{"formula": "isolated neutral Be–Tc atom pair", "case": "lowest electronic state found, relative to the separate atoms", "xc": "scalar-relativistic LDA", "remark": "not checked against measurements", "interaction energy ΔE_int at 0.1 Å [eV]": 11633.3, "interaction energy ΔE_int at 0.125 Å [eV]": 8005.3, "interaction energy ΔE_int at 0.15 Å [eV]": 5785.7, "interaction energy ΔE_int at 0.2 Å [eV]": 3384.2, "interaction energy ΔE_int at 0.25 Å [eV]": 2195.5, "interaction energy ΔE_int at 0.3 Å [eV]": 1486.5}
{"formula": "a-SiCN:H (39 at.% H, Si36N22C28H54)", "case": "reaction Si-H + HCl → Si-Cl + H2 of one molecule with one Si-H bond, at one 1.5 Å bond picked as typical, with the attacked Si bonded to 1 H, 1 N and 2 C, and the leaving H to 1 Si", "xc": "r2SCAN+rVV10", "remark": "this method missed its lab check on reaction energies; the glass is a bond-switching model", "free energy change of the reaction at 25 °C with the by-product evolved as gas and every gaseous species at 1 bar [eV]": -1.04, "free energy change of the reaction at 400 °C with the by-product evolved as gas and every gaseous species at 1 bar [eV]": -0.95, "free energy change of the reaction at 900 °C with the by-product evolved as gas and every gaseous species at 1 bar [eV]": -0.87}
{"formula": "low-density amorphous InGaZnO4 (5.24 g/cm³)", "case": "Ga atom (bonded to 5 O at 1.86 to 2.25 Å), defect-free, quenched sample 2", "xc": "r2SCAN with semicore states", "remark": "such values missed their lab check; a learned potential made the glass", "⁷¹Ga C_Q [MHz]": -11.7}
{"formula": "Al(CH3)2Cl2* dissociation to Al(CH3)2Cl* + Cl* on the RhAl(110) surface exposing both Al and Rh", "xc": "RPBE//rev-vdW-DF2", "remark": "this method puts whole depositions too far uphill", "reaction energy with each species adsorbed separately [eV]": -0.18}
{"formula": "indium antimonide (InSb)", "sg": "F-43m", "case": "in tension along [110], other stresses relaxed", "xc": "DFT (r2SCAN)", "lateral strain ε_lat parallel to [001] at 1% axial extension [%]": -0.5, "lateral strain ε_lat parallel to [001] at 2.5% axial extension [%]": -1.3, "lateral strain ε_lat parallel to [001] at 5% axial extension [%]": -2.7, "lateral strain ε_lat parallel to [001] at 7.5% axial extension [%]": -4.1, "lateral strain ε_lat parallel to [001] at 10% axial extension [%]": -5.6, "lateral strain ε_lat parallel to [001] at 12.5% axial extension [%]": -7.2}
{"formula": "clean (0001) facet of Ru", "case": "reaction [C5H6O2]H* + RuCp2 → [C5H6O2]Ru(C5H5)* + CpH (RuCp2 = bis(cyclopentadienyl)ruthenium) at a full inhibitor layer of acetylacetone (enol) (bound by Hacac → C5H7O2* + ½ H2; 2.5 per nm²), less one molecule per cell,, 1.57 nm² cell", "xc": "r2SCAN+rVV10", "remark": "not checked against measurements; from a constrained structure, not a true saddle", "ΔE‡ relative to the separated reactants [eV]": 0.28, "activation barrier from the adsorbed state [eV]": 1.15}
{"formula": "second transition state in the aqueous cleavage of the Si-N bond of Si(NH2)2F-NHSiH3 (a cluster model of silicon nitride) by acid hydrolysis with H3O⁺", "case": "4 further explicit waters, etchant at 1 mol/L, associative path; at this point: H transfer", "xc": "ωB97M-V/SMD//B3LYP-D4", "Si–N(leaving group) Wiberg bond index": 0.79, "intrinsic atomic orbital partial charge on the central silicon atom [e]": 1.81, "net atomic charge of the leaving N from IAO population analysis [e]": -1.18}
{"formula": "gaseous Ta(OEt)2", "case": "name: diethoxotantalum", "xc": "ωB97M-V//ωB97X-D3(BJ)", "remark": "not checked against measurements; a ground state's spin is unsure", "vertical IE [eV]": 6.85, "vertical electron affinity (VEA) [eV]": 0.17, "EA (adiabatic) [eV]": 0.29, "anion vertical electron detachment energy (VEDE) [eV]": 0.40}
{"formula": "Ag", "sg": "Fm-3m", "case": "niobium on a silver site at a coherent twin boundary (CTB) on (111)", "xc": "DFT (r2SCAN)", "Bader charge on Nb at the site closest to the fault plane [e]": 1.07, "distance between niobium and its closest atom, for Nb on the site nearest the fault plane [Å]": 2.909, "Bader charge on Nb in the bulk-like region far from the fault [e]": 1.08, "distance between Nb and its closest neighboring atom, far from the fault [Å]": 2.909, "defect relaxation volume away from the fault, in the bulk-like region [Å³]": 1.7}
{"formula": "the reaction CH3CHCH2* → CH3CHCH* + H* on Mo(111)", "xc": "harmonic transition-state theory on rev-vdW-DF2", "remark": "this method missed its lab check on barriers", "base-10 logarithm of the forward reaction rate constant in s⁻¹ at 200 °C": 7.6, "base-10 logarithm of the forward reaction rate constant in s⁻¹ at 300 °C": 8.6, "base-10 logarithm of the forward reaction rate constant in s⁻¹ at 400 °C": 9.3, "lg(k_rev/s⁻¹) at 300 °C, site-normalised, unit coverages": 6.2, "common logarithm of the reaction probability per molecule striking the surface from the gas at 300 °C": 0.0}
{"formula": "bixbyite In2O3", "sg": "Ia-3", "case": "Cr on In's site, in its lowest form at each charge", "xc": "hybrid DFT (HSE06)", "remark": "the supercell may bias an open shell's anisotropy; not checked against measurements", "variation in defect formation energy with Fermi level at the top of the valence band, charge state +1, isotropic volume change of -1.5% [meV]": -168, "variation in defect formation energy with Fermi level at the top of the valence band, charge state +1, isotropic volume change of +1.5% [meV]": 160, "formation energy shift for q = +1 at EF = EV under -2% in-plane biaxial strain on (001), energetically preferred orientation [meV]": -210, "formation energy shift for q = +1 at EF = EV under +2% in-plane biaxial strain on (001), energetically preferred orientation [meV]": 231, "change in defect formation energy at -1% strain under uniaxial stress along [110] for charge state +1, most favorable orientation, Fermi level at the VBM [meV]": -36, "change in defect formation energy at +1% strain under uniaxial stress along [110] for charge state +1, most favorable orientation, Fermi level at the VBM [meV]": 33}
{"formula": "amorphous HfO2 surface with an OH density of 6.7 nm⁻²", "case": "reaction HfCl4 → HfCl3* + Cl*, 1.19 nm² cell, gas at 10 Pa", "xc": "transition-state theory on rev-vdW-DF2//r2SCAN+rVV10", "remark": "this method missed its lab check on sticking probabilities; one patch of a glass that a learned potential made; the product can fall back, so it assumes a further step that takes 1 s", "base-10 logarithm of the per-site net rate in s⁻¹ at 150 °C, assuming no competing reactions": -3.0, "base-10 logarithm of the per-site net rate in s⁻¹ at 250 °C, assuming no competing reactions": -2.4, "base-10 logarithm of the per-site net rate in s⁻¹ at 350 °C, assuming no competing reactions": -2.0, "base-10 logarithm of the per-site net rate in s⁻¹ at 450 °C, assuming no competing reactions": -1.7}
{"formula": "gaseous InH(OH2)⁻", "case": "doublet, in loosely held pieces, anion of: aquahydridoindium", "xc": "ωB97X-D3(BJ)", "smallest In–H separation [Å]": 1.910, "R_In–O [Å]": 3.721}
{"formula": "α-quartz O2Si", "case": "O(i)-C(Si) complex, charge 0, atom: C with 4 O at 1.38 to 1.41 Å, part of the defect", "xc": "HSE06 ΔSCF on r2SCAN geometries", "remark": "such values missed their lab check", "C 1s core-level shift with respect to C_Si in the 0 charge state [eV]": -0.53}
{"formula": "monoclinic O2Zr", "case": "H(i)-C(O) complex, charge 0, spin 1/2, on the O site with 3 Zr at a mean 2.09 Å, about C1 symmetry, nucleus: O with 3 Zr at 2.06 to 2.16 Å, 2.9 Å from the atom with the most spin", "xc": "hybrid DFT (HSE06)", "remark": "this charge is never the stable one", "smallest-magnitude principal value of the ¹⁷O hyperfine tensor [MHz]": -5.14, "intermediate-magnitude principal value of the ¹⁷O hyperfine tensor [MHz]": -5.28, "¹⁷O HFC principal value Aii (greatest in magnitude) [MHz]": -18.7, "core-polarization contribution to the ¹⁷O isotropic hyperfine coupling constant [MHz]": 3.55}
{"formula": "magnesium oxide (MgO)", "case": "P(O), in its lowest form at each charge", "xc": "DFT (r2SCAN)", "remark": "the supercell may bias an open shell's anisotropy; not checked against measurements", "lowest principal value of the defect elastic dipole, q = +1, Fermi energy at the valence-band maximum (expansion positive) [eV]": 16.8, "intermediate principal double-force moment of the defect (elastic dipole, positive = expansive), charge +1, Fermi level at the top of the valence band [eV]": 16.8, "P_max(q = +1, EF = E_VBM), largest eigenvalue of the elastic dipole tensor (positive = expansion) [eV]": 26.4}
{"formula": "dissociation step *AlH(CH3)2 → *AlH(CH3) + *CH3 on the Al-terminated (001) facet of theta-phase CuAl2", "xc": "RPBE//rev-vdW-DF2", "activation energy from the adsorbed reactant [eV]": 0.28, "apparent activation barrier, referenced to the gas-phase reactant [eV]": -0.69}
{"formula": "Nb", "sg": "Im-3m", "case": "hop of a single Ru impurity into an adjacent Nb vacancy, 2.86 Å jump with fractional vector 0.5, 0.5, 0.5", "xc": "RPBE", "remark": "not checked against measurements", "activation barrier for the jump [eV]": 1.19}
{"formula": "clean TiN(100) slab", "case": "surface Ti atom (bonded to 4 N, and to N of the adsorbate; 0.2 Å below the adsorbate-free surface's top heavy atom; one of 2 alike) beside adsorbed atomic N, coverage 0.86 per nm²", "xc": "PBEsol ΔSCF on r2SCAN+rVV10 geometries", "remark": "its lab check passed, but had no case like this; its calibration, in a metal, may not carry over; a bond of the surface opens", "Ti 2p3/2 core-level binding energy relative to EF (calibrated against one experimental peak) [eV]": 454.65}
{"formula": "adlayer of RhCp on Rh(111)", "case": "1.01 nm² cell", "xc": "RPBE//rev-vdW-DF2", "remark": "not checked against measurements", "average formation energy per adsorbed species at 1.0 per square nanometre, referred to solid rhodium and the gases CH4 and H2 [eV]": 6.22, "average formation energy per adsorbed species at 2.0 per square nanometre, referred to solid rhodium and the gases CH4 and H2 [eV]": 6.46, "average formation energy per adsorbed species at 3.0 per square nanometre, referred to solid rhodium and the gases CH4 and H2 [eV]": 6.62, "average formation energy per adsorbed species at 4.0 per square nanometre, referred to solid rhodium and the gases CH4 and H2 [eV]": 6.85}
{"formula": "hydrolytic scission of the Si–Si bond of the silicon model cluster SiH2(SiH3)-SiH3 in water with assistance from ethylenediamine (EDA)", "case": "3 further explicit waters, etchant at 1 mol/L, associative path", "xc": "PBE0-D3(BJ)/SMD//B3LYP-D4", "remark": "this method missed its lab check", "G_rel of the reactant complex (RC) at 25 °C, with the infinitely separated reactants set to zero [kJ mol⁻¹]": 22.5, "G_rel of the Si–O bond-forming, H-transfer transition state TS1 (25 °C, zero at separated reactants) [kJ mol⁻¹]": 67.6, "Gibbs free energy of the first intermediate (adduct) relative to the separated reactants at 25 °C [kJ mol⁻¹]": 57.6, "G(TS2) − G(separated reactants) for the Si–Si bond-breaking step at 25 °C [kJ mol⁻¹]": 72.7, "Gibbs free energy change at 25 °C from the separated reactants to the second intermediate, with the bond broken and a new group bonded to the central atom [kJ mol⁻¹]": 61.4, "relative Gibbs energy of IM3 at 25 °C (bond broken, new group bound to the center, separated reactants = 0) [kJ mol⁻¹]": 59.9}
{"formula": "wurtzite GaN with La on 8.33% of the cation sites", "case": "(0001) film at 0% biaxial strain, one quasi-random Ga44La4N48 cell", "xc": "r2SCAN+rVV10", "remark": "not checked against measurements", "a-axis lattice constant [Å]": 3.248, "cell length c [Å]": 5.249}
{"formula": "oxygen vacancy near the a-SiO2/a-InGaZnO4 interface (model 2)", "case": "1.3 Å into the amorphous InGaZnO4 from interface 2, total charge 0, reaction: the O vacancy + H2 → 2 H on its cations", "xc": "HISS + transition-state theory with a kT/h prefactor", "remark": "one path at one site in one model; an end point may not be fully relaxed; more than one step, with one saddle converged; not checked against measurements", "log10 of the ZPE-corrected reverse rate constant in s⁻¹ at 125 °C": -6.1, "log10 of the ZPE-corrected reverse rate constant in s⁻¹ at 400 °C": 1.9}
{"formula": "a-Si3N4 with 4.3 NH2/nm² and 4.3 NH/nm²", "case": "bis(ethylcyclopentadienyl)ruthenium adsorbed on a full inhibitor layer of butanal (bound by butanal → C4H8O*; 0.9 per nm²), 1.16 nm² cell", "xc": "ωB97M-V//r2SCAN+rVV10", "remark": "not checked against measurements; one patch of a glass that a learned potential made; the slab has a lower form", "molecular adsorption energy, E(surface + molecule) − E(surface) − E(molecule) [eV]": -1.20}
{"formula": "Al 5-mer on clean Si(100) reconstructed p(2×2) with buckled dimers", "case": "lowest form found, unreacted with the surface", "xc": "DFT (PBEsol)", "remark": "the same calculation in r2SCAN+rVV10 missed its lab check; the flat form isn't level", "Eb/n relative to isolated adatoms (positive = attractive) [eV]": 0.48, "detachment energy of one atom to an isolated adatom [eV]": 1.20, "energy per atom relative to the bulk metal [eV]": -0.03, "cluster binding energy per atom with respect to atoms in vacuum (> 0 if bound) [eV]": 3.84, "energy to split into supported clusters of 3 and 2 atoms [eV]": 0.23}
{"formula": "a-GaZnO (Ga:Zn = 1:2)", "case": "O atom (bonded to 1 Ga and 2 Zn; 3.32 Å from the defect) at an O vacancy (charge +2; the missing O was bonded to 4 Zn; nearest metals Zn at 2.2 Å, Zn at 2.6 Å, Zn at 3.0 Å, Ga at 3.1 Å and Zn at 3.2 Å)", "xc": "LAK on r2SCAN geometries", "remark": "such values missed their lab check; a learned potential made the glass", "C_Q(¹⁷O) [MHz]": 3.97}
{"formula": "sapphire (Al2O3)", "case": "Cu(i), charge +2, spin 1/2, about Ci symmetry, nucleus: Al with 6 O at 1.82 to 2.08 Å, 2.84 Å from the atom with the most spin, mean of 2 alike", "xc": "PBEsol on HSE06 geometries", "remark": "the isotropic part lacks core polarization", "²⁷Al isotropic hyperfine coupling constant [MHz]": -2.42, "²⁷Al anisotropic hyperfine constant b (A∥ = a + 2b) [MHz]": 0.59}
{"formula": "ruthenium silicide (RuSi)", "sg": "Pm-3m", "case": "Ti(Ru)", "xc": "DFT (r2SCAN)", "remark": "not checked against measurements; it's magnetic in only some functionals", "E_f − E_f,min for Ti sites, Ru-rich limit bounded by zero native defect formation energy [eV]": 1.37, "E_f − E_f,min for Ti sites, Si-rich limit bounded by zero native defect formation energy [eV]": 0.00, "defect formation energy relative to the lowest-energy Ti site, with chemical potentials halfway between their extremes [eV]": 0.64}
{"formula": "gaseous n-C3F7OCH3⁺", "case": "doublet, in loosely held pieces, cation of: heptafluoropropyl methyl ether", "xc": "ωB97X-D3(BJ)", "zero-point vibrational energy (ZPVE) [eV]": 2.193}
{"formula": "isolated neutral Kr–Hg atom pair", "case": "lowest electronic state found, classical scattering by the repulsive part of the potential, by centre-of-mass energy", "xc": "scalar-relativistic LDA", "remark": "not checked against measurements", "transport cross-section σtr at E = 100 eV [Å²]": 5.27, "transport cross-section σtr at E = 300 eV [Å²]": 3.37, "transport cross-section σtr at E = 1000 eV [Å²]": 1.93, "transport cross-section σtr at E = 3000 eV [Å²]": 1.06}
{"formula": "gaseous AsH2Cl", "case": "name: chloroarsine", "xc": "binary-encounter-Bethe (BEB) theory on Hartree-Fock orbitals with an ωB97M-V threshold", "remark": "not checked against measurements", "peak total electron-impact ionisation cross-section [Å²]": 7.82, "peak position of the electron-impact ionization cross section [eV]": 64}
{"formula": "HfF4 (100)", "case": "ligand transfer F* + Hacac → acac* + HF, which hands acac to a top Hf atom (originally bonded to 6 F), 1.52 nm² cell", "xc": "r2SCAN+rVV10", "remark": "this method missed its lab check on barriers", "activation energy from the adsorbed state [eV]": 0.64, "saddle-point energy relative to the separated reactants [eV]": -1.46, "reverse barrier from the adsorbed products [eV]": 0.21, "overall barrier height with desorption, max(Ej − Ei) for state j after state i [eV]": 0.95}